First-principles data

rutile TiO2 [P42/mnm], Ag on Ti's site; r2SCAN with HSE06 band edges; no. of unpaired electrons for defect charge +1 0.00; no. of unpaired electrons for defect charge 0 1; no. of unpaired electrons for defect charge -2 1; no. of unpaired electrons for defect charge -3 0.00
ZrSi2O6 [C2/c], oxygen-site chlorine (Cl_O), at (0.14, 0.26, 0.21), Wyckoff 8f; r2SCAN with HSE06 band edges (remark: further charges may be stable); no. of unpaired electrons for defect charge +1 0.00; no. of unpaired electrons for defect charge 0 1; no. of unpaired electrons for defect charge -1 0.00